First-principles data

According to HSE06, beta-beryllium oxide has a unit-cell parameter a of 4.601 Å, a lattice parameter c of 2.679 Å, a calculated density of 2.929 g/cm^3, an average nearest-neighbor distance of 1.613 Å and an average bond length from O to its 4 closest atoms of 1.640 Å. Experimentally, it has a = 4.75, c = 2.74 Å (β) and a density of 2.69 g/cm³ (beta, tetragonal).
According to r2SCAN, Ru2RhCo3 in P3m1 has an elastic stiffness coefficient c<sub>13</sub> of 162.1 GPa, an elastic stiffness coefficient c<sub>33</sub> of 443.4 GPa, an elastic stiffness coefficient c<sub>44</sub> of 97.07 GPa, a maximum local spin moment of 2.024 Bohr magnetons, a Poisson's ratio ν<sub>H</sub> in the Hill approximation of 0.307 and a polycrystalline longitudinal elastic wave velocity v<sub>l</sub> of 6.132 km s⁻¹.
According to TM, CsZnAs in #12 (remark: doubtful: it includes the strain energy of another functional's geometry) has an E<sub>f</sub> of -0.4 eV atom⁻¹.
According to vdW-DF2, BaVAs<sub>2</sub>O<sub>8</sub>(100) in #12 (12.3 Å film) has a total magnetic moment per atom of 0.0 μ_B/atom.